Calculated properties

- ScGaSiO₅ [P4mm]: r2SCAN E_form -2.75 eV per atom
- Y₄InN₅ [R3̄m]: r2SCAN E_form -1.55 eV per atom
- PtAu₂MoO₆ [Pca2₁], NM calculation: r2SCAN E_form -0.96 eV per atom
- NiGaSe2 [I-42d]: rev-vdW-DF2 E_form -0.35 eV per atom
- Nb₂CrC₃ [I4/mmm]: r2SCAN E_form -0.38 eV per atom
- K2ReCl2F4 [P21]: r2SCAN E_form -2.34 eV per atom
- TaNbSi₂N₆ [Pmm2]: r2SCAN E_form -1.05 eV per atom
- Sr₄ON₂ [P2/m]: r2SCAN E_form -1.32 eV per atom
- AgRuO(PO4) [C2/m]: r2SCAN+rVV10 E_form -1.48 eV per atom
- W9C [Amm2]: r2SCAN E_form 0.06 eV per atom
- SrIrO₄ [P1̄]: r2SCAN E_form -1.59 eV per atom
- LaMgCu₄ [F4̄3m]: r2SCAN E_form -0.15 eV per atom
- Zr₃Co₂Pd₂In₂Sb [I4̄m2]: BEEF-vdW E_form -0.43 eV per atom
- Ca₂CuIn [Amm2]: r2SCAN E_form -0.32 eV per atom
- PbTa₂S₇ [P2₁/m]: r2SCAN+rVV10 E_form -0.84 eV per atom
- Ga₂TiO₂ [P2/m]: r2SCAN E_form -1.93 eV per atom
- HfRu₅Cu₂ [P3], NM calculation: r2SCAN E_form -0.05 eV per atom
- Au₂SbO₃ [P3̄1m]: r2SCAN+rVV10 E_form -0.69 eV per atom
- TlFeO(CO3) [Pca21]: r2SCAN+U E_form -1.46 eV per atom
- RuPd₃P₅ [Cmc2₁]: r2SCAN+rVV10 E_form -0.39 eV per atom
- BaZnPtTe₃ [Pnma]: r2SCAN E_form -0.94 eV per atom
- BaWC₂ [P1]: r2SCAN+rVV10 E_form -0.08 eV per atom
- In2B [P-1], no spin: r2SCAN E_form 0.03 eV per atom
- Ti₄C₃N [R3̄m]: r2SCAN E_form -1.25 eV per atom
- K₂MoO₃(O₂) [P1], NM calculation: r2SCAN+rVV10 E_form -1.93 eV per atom
- CoInTeO₅ [P3]: r2SCAN+U+rVV10 E_form -1.39 eV per atom
- Zr₃O [P6/mmm]: PBEsol E_form -1.41 eV per atom
- YSn₂O₃F [Imm2]: r2SCAN+rVV10 E_form -2.55 eV per atom
- Ti4CoIr [P4/mmm]: r2SCAN E_form -0.46 eV per atom
- Sr₂YCoO₅ [Pnma]: r2SCAN+U E_form -2.79 eV per atom
- BaMgVF₆ [Cccm]: r2SCAN+U E_form -3.67 eV per atom
- Fe₂Ni₂Ir [P4/nmm]: r2SCAN E_form -0.07 eV per atom